elementary step CH3C(O)2CHC(CH2)O* + O* → CH3C(O)2CHC(CH)O* + OH* on Ir(100) | RPBE//rev-vdW-DF2 | ΔE‡ from the separately adsorbed reactants: 1.31 eV
reaction Rh(CH2CHCH2)(CO)2* + H* → Rh(CO)2* + CH3CHCH2* on Rh(211) precovered with 11.2 H per nm², 1.07 nm² surface supercell | r²SCAN+rVV10//rev-vdW-DF2 (remark: the same calculation in rev-vdW-DF2 missed its lab check on clean surfaces' barriers; the layer rearranges into a higher form than its reference, and a lower one may exist; the barrier may be too low, as DFT didn't follow the whole path; DFT didn't follow the whole path; the slab's lower magnetic state isn't used) | ΔE‡ from the separately adsorbed reactants: 0.97 eV
the reaction RuCp2* + H* → Ru(Cp)* + CpH* on Ru(10-15) precovered with 11.8 H per nm², 1.69 nm² cell | rev-vdW-DF2 (remark: this method missed its lab check on clean surfaces' barriers; an adsorbate's ring lies on the surface, and has nearly left its metal; the barrier may be far too high, as the path may not begin at the reactant's lowest pose; the barrier may be too low, as DFT didn't follow the whole path; DFT didn't follow the whole path) | ΔE‡ from the separately adsorbed reactants: 1.70 eV
reaction Mo(CH2CHCH2)Cp(CO)2* + O* → Mo(CH2CHCH2)(CO)2* + cyclo[CH(O)CHCHCHCH]* on Mo(321) | RPBE//rev-vdW-DF2 (remark: an adsorbate's ring lies on the surface, and has nearly left its metal; the barrier may be far too high, as the path may not begin at the reactant's lowest pose; only an estimate, as no saddle converged) | ΔE‡ from the separately adsorbed reactants: 2.55 eV